HSE06 run on RhLa2As2 [P63/mmc, hexagonal], (11-20) facet, 4.2 Å film finished: vacuum work function = 3.74 eV
r2SCAN run on Cd3Hg2STe4 [R3m], (11-20) surface, 6.8 Å film finished: E_vac − E_CBM = 3.90 eV
PBEsol run on β-TeO3, Y_Te center, 1 in 8 finished: substitution energy = -1.11 eV
HSEsol+SOC run on RuTa5 [P4/mmm, tetragonal] finished: calculated E_gap = 0.00 eV
PBEsol run on CsLiCdTe2 [I-4m2] finished: C13 = 12.27 GPa, C33 = 29.53 GPa, C44 = 11.49 GPa, Poisson's ratio (Hill) = 0.247, polycrystalline longitudinal sound velocity = 2.671 km/s, transverse sound velocity vt of the polycrystalline aggregate = 1.549 km/s
SCAN+rVV10 run on MoZrN2 [P31m, trigonal], (10-10) facet, 15.1 Å film (remark: doubtful: it includes the strain energy of another functional's geometry) finished: surface energy = 3.36 J m-2
HSE06+D3 run on TeS2 [C2, monoclinic], sheet, 1 layer finished: calculated direct gap Eg,dir = 3.105 eV, harmonic average of the effective mass of holes over crystal directions = 1.185 m0
r2SCAN run on AuCs4HCl2 [P2/m, monoclinic], S_Cl center (site 1 of 2), 1 in 8 finished: length of lattice vector a = 8.589 Å, b = 4.942 Å, c-axis length = 8.521 Å, average bond length at the dopant site (6 nearest neighbors) = 3.595 Å, volume change per atom = 0.356 %
PET-OMat-S (machine-learned potential) run on InZr3N [Cmcm, orthorhombic], neutral V_In center, 30-atom cell, from the pure elements finished: defect formation enthalpy ΔHf = 2.64 eV
PET-OMat-S (machine-learned potential) run on ordered In0.6Al0.4N [R-3m, rhombohedral], neutral In_Al center, 70-atom cell, from the pure elements finished: defect formation enthalpy ΔHf = 2.93 eV
rSCAN run on Rb2Li2Zn2Te3S [C2] (remark: doubtful: it includes the strain energy of another functional's geometry) finished: mixing enthalpy with respect to I-4m2 RbLiZnTe2 and I-4m2 RbLiZnS2 = 21.14 meV atom⁻¹
MACE-MPA-0 (machine-learned potential) run on Ni14FeMo [P4/mmm, tetragonal], neutral Fe_Ni center (site 4 of 5), 32-atom cell, from the pure elements finished: defect formation enthalpy ΔHf = 0.15 eV
HISS+SOC run on Nb2HfSi2 [P4/mbm, tetragonal], (100) facet, 13.6 Å film finished: calculated E_gap = 0.00 eV
PBEsol run on Cd2Cs2SPo2 [C2/m, monoclinic], (010) facet, 9.4 Å film finished: ionization energy = 4.64 eV
vdW-DF-cx run on Ca3Zn11 [Immm] finished: formation energy from the elements = -0.24 eV per atom
HSE06 run on Ga3AlBAs5 [Cm], (010) surface, 5.8 Å film finished: calculated E_gap = 0.67 eV